Q: What does r²SCAN give for tetragonal YCaSe$_{2}$F (100) (P4/nmm, #129) (slab thickness = 4.0 Å)?
A: The specific surface energy is 0.53 J m⁻².